Simulation summary

Within r²SCAN ΔSCF on r²SCAN+rVV10 geometries, a P atom (bonded to 3 Co of the surface) of reacted PCl3 (split into P (on Co) and 3 × Cl (on Co)) on adsorbate-free Co (0001) facet (coverage 1.19 per nm²) (remark: not checked against measurements; other products may be lower) is found to have a core-level P 2p3/2 binding-energy shift (relative to P bonded to 3 Cl in gaseous PCl3, after adding the adsorbate-free surface's work function) of -7.02 eV, an initial-state part of the P 2p3/2 shift (relative to P bonded to 3 Cl in gaseous PCl3, after adding the adsorbate-free surface's work function) of -2.90 eV and a final-state (screening) part of the P 2p3/2 shift (relative to P bonded to 3 Cl in gaseous PCl3, after adding the adsorbate-free surface's work function) of -4.12 eV.